crystal	system	theory	remark	result
SiO₂(101) surface (α-cristobalite) bearing 4.9 OH/nm² as single silanols	reaction O-Fe(C5H5)* + O3 → O-Fe(C5H5O3)* (oxidant's insertion; following O-H* + FeCp2 → O-Fe(C5H5)* + CpH; the grafted Fe is bonded to one O and one OH of the surface), periodic surface cell, 1.63 nm²	transition-state theory on RPBE//r2SCAN+rVV10	not checked against measurements; a barrierless path may exist; one determinant describes ozone poorly	log10 of the reaction rate per free site in s⁻¹ from the gas at 1 Torr and 100 °C -2.1; log10 of the reaction rate per free site in s⁻¹ from the gas at 1 Torr and 200 °C -1.6; log10 of the reaction rate per free site in s⁻¹ from the gas at 1 Torr and 300 °C -1.2; log10 of the reaction rate per free site in s⁻¹ from the gas at 1 Torr and 400 °C -0.9; decadic logarithm of the kinetic constant in 1/s for an intermediate crossing the barrier at 100 °C 5.8; decadic logarithm of the kinetic constant in 1/s for an intermediate crossing the barrier at 200 °C 7.1
otherwise unpassivated GaN(101̄0) surface	reaction N2H4(g) + CH3* → N2H3* + CH4(g) (exchange with a surface group; the molecule's H atom bonds to the surface group's C atom, and the rest of the molecule stays on the surface) at a surface Ga atom, H on an adjacent N, 1.32 nm² surface cell	transition-state theory on ωB97M-V//r2SCAN+rVV10	not checked against measurements	log10 of the reaction rate per free site in s⁻¹ from the gas at 1 Torr and 700 °C 1.3; log10 of the reaction rate per free site in s⁻¹ from the gas at 1 Torr and 900 °C 1.4; log10 of the reaction rate per free site in s⁻¹ from the gas at 1 Torr and 1100 °C 1.5; base-10 logarithm of the rate constant (s⁻¹) at 700 °C, with the adsorbed state as the initial state 2.8; base-10 logarithm of the rate constant (s⁻¹) at 900 °C, with the adsorbed state as the initial state 4.7; base-10 logarithm of the rate constant (s⁻¹) at 1100 °C, with the adsorbed state as the initial state 6.0
β-Si3N4(0001) with 6.0 NH2 and 6.0 NH per nm²	reaction N-H* + TiF4 → N-TiF3* + HF (first ligand exchange), 1.50 nm² cell	transition-state theory on rev-vdW-DF2//r2SCAN+rVV10	r2SCAN+rVV10 missed its lab check on barriers; the products lie above the transition state	log10 of the reaction rate per free site (s⁻¹) from the gas phase at 1 Torr and 200 °C -1.5; log10 of the reaction rate per free site (s⁻¹) from the gas phase at 1 Torr and 300 °C -0.9; log10 of the reaction rate per free site (s⁻¹) from the gas phase at 1 Torr and 400 °C -0.5; log_10 k(100 °C) for barrier crossing by the adsorbed reactant (k in s⁻¹) -2.9; log_10 k(200 °C) for barrier crossing by the adsorbed reactant (k in s⁻¹) 0.5; log_10 k(300 °C) for barrier crossing by the adsorbed reactant (k in s⁻¹) 2.8
Ge(111):F with one F per top Ge	etch step Br2(g) → Br (on a further Ge) + Br (on a further Ge), with the surface's Ge-Ge and Ge-Ge parted, and Ge-F formed, and Ge-F parted (the first reaction of Br2 near the Ge-Ge back bond of (*Ge)GeF3; once the site has reacted with 2 F2), 1.25 nm^2 surface supercell	transition-state theory on HSE06-D3(BJ)//r2SCAN+rVV10	r2SCAN+rVV10 missed its lab check on barriers; an adsorbed atom starts beneath the surface; another bond may react more easily	log10 of the reaction rate per free site (s⁻¹) from the gas at 1 Torr and 25 °C -15.8; log10 of the reaction rate per free site (s⁻¹) from the gas at 1 Torr and 250 °C -8.1; log10 of the reaction rate per free site (s⁻¹) from the gas at 1 Torr and 600 °C -3.9; base-10 logarithm of the forward rate constant in s⁻¹ at 25 °C, with the adsorbed state as the initial state -9.2; base-10 logarithm of the forward rate constant in s⁻¹ at 250 °C, with the adsorbed state as the initial state 0.1; base-10 logarithm of the forward rate constant in s⁻¹ at 600 °C, with the adsorbed state as the initial state 5.0
Si(110), with one F on each top Si atom	etch step (*Si)(*SiF)2SiF + NH3(g) → (*Si)(*SiF)2Si(NH2) + HF(g) (NH3 replacing F), 1.25 nm² cell	transition-state theory on r2SCAN+rVV10	this method missed its lab check on barriers; the products lie above the transition state	log10 of the reaction rate per free site in s⁻¹ from the gas phase at 1 Torr and 250 °C -1.6; log10 of the reaction rate per free site in s⁻¹ from the gas phase at 1 Torr and 600 °C -0.1; log10 of the forward rate constant (s⁻¹) at 25 °C, starting from the adsorbed reactant -4.3; log10 of the forward rate constant (s⁻¹) at 250 °C, starting from the adsorbed reactant 2.9; log10 of the forward rate constant (s⁻¹) at 600 °C, starting from the adsorbed reactant 6.7
otherwise H-terminated (110) face of diamond	reaction C2H2(g) → C2H2* (addition to dangling bonds; one C atom bonds to the bare site) at a bare C atom, H on an adjacent C atom, 1.07 nm² surface cell	transition-state theory on rev-vdW-DF2//r2SCAN+rVV10	r2SCAN+rVV10 missed its lab check on barriers	log10 of the reaction rate per free site (s⁻¹) from the gas phase at 1 Torr and 700 °C 1.6; log10 of the reaction rate per free site (s⁻¹) from the gas phase at 1 Torr and 900 °C 1.9; log10 of the reaction rate per free site (s⁻¹) from the gas phase at 1 Torr and 1100 °C 2.1
Si₀.₅Ge₀.₅(100)-(2×1):Cl (one Cl per dimer atom)	etch step (*Ge)2GeCl2 + HCl(g) → (*Ge)GeCl3 + *GeH (HCl breaking the Ge-Ge back bond; once the site has reacted with 1 HCl), initial d(Ge–Cl) = 2.17 and 2.18 Å, d(Ge–Ge) = 2.45 and 2.46 Å at the reacting Ge, 2.46 Å bond cleaved, 1.22 nm² supercell	transition-state theory on RPBE//r2SCAN+rVV10	r2SCAN+rVV10 missed its lab check on barriers; includes the strain of a crowded layer; one random arrangement of the alloy	log10 of the reaction rate per free site in s⁻¹ from the gas phase at 1 Torr and 25 °C -29.4; log10 of the reaction rate per free site in s⁻¹ from the gas phase at 1 Torr and 250 °C -15.6; log10 of the reaction rate per free site in s⁻¹ from the gas phase at 1 Torr and 600 °C -8.1
a-Al₂O₃ surface, F surface density 7.2 nm⁻²	ligand transfer F* + GaCl3 → Cl* + GaFCl2, which hands Cl to a top Al atom (originally bonded to 2 O and 2 F), 1.11 nm^2 surface supercell	transition-state theory on HSE06-D3(BJ)//r2SCAN+rVV10	r2SCAN+rVV10 missed its lab check on barriers; a higher saddle may lie on the way; a lower path may exist; one patch of a glass that a learned potential made; the products lie above the transition state; the surface is metastable, as it has a lower form	log10 of the reaction rate per free site (s⁻¹) from the gas at 1 Torr and 350 °C 3.6; base-10 logarithm of the forward rate constant in s⁻¹ at 150 °C, with the adsorbed state as the initial state -0.5; base-10 logarithm of the forward rate constant in s⁻¹ at 250 °C, with the adsorbed state as the initial state 2.0; base-10 logarithm of the forward rate constant in s⁻¹ at 350 °C, with the adsorbed state as the initial state 3.7
amorphous Si2N2O with 1.7 NH2, 3.4 OH and 3.4 NH per nm²	etch step (*N)(*O)2Si(NH2) + HF(g) → (*N)(*O)2SiF + NH3(g) (HF replacing NH2), at the Si that starts bonded to O at 1.63, O at 1.64, N at 1.71 and N at 1.72 Å, whose 1.71 Å bond breaks, 1.18 nm² cell	transition-state theory on rev-vdW-DF2//r2SCAN+rVV10	r2SCAN+rVV10 missed its lab check on barriers; its edge-sharing tetrahedra may be unusually reactive; one patch of a glass that a learned potential made; one site of one small amorphous model; the surface is metastable, as it has a lower form	log10 of the reaction rate per free site in s⁻¹ from the gas phase at 1 Torr and 250 °C 4.9; log10 of the reaction rate per free site in s⁻¹ from the gas phase at 1 Torr and 600 °C 3.9; log10 of the forward rate constant (s⁻¹) at 25 °C, starting from the adsorbed reactant 2.4; log10 of the forward rate constant (s⁻¹) at 250 °C, starting from the adsorbed reactant 7.0; log10 of the forward rate constant (s⁻¹) at 600 °C, starting from the adsorbed reactant 9.4
a-HfOF₂	ligand transfer F* + BCl3 → Cl* + BFCl2, which hands Cl to a top Hf atom (originally bonded to 6 F), 1.39 nm^2 surface supercell	transition-state theory on r2SCAN+rVV10	this method missed its lab check on barriers; a lower path may exist; one site of one small amorphous model; the barrier may be largely the molecule's release from another site	log10 of the reaction rate per free site (s⁻¹) from the gas at 1 Torr and 150 °C 2.1; log10 of the reaction rate per free site (s⁻¹) from the gas at 1 Torr and 250 °C 1.9; log10 of the reaction rate per free site (s⁻¹) from the gas at 1 Torr and 350 °C 1.8; base-10 logarithm of the forward rate constant in s⁻¹ at 150 °C, with the adsorbed state as the initial state 6.4; base-10 logarithm of the forward rate constant in s⁻¹ at 250 °C, with the adsorbed state as the initial state 7.6; base-10 logarithm of the forward rate constant in s⁻¹ at 350 °C, with the adsorbed state as the initial state 8.4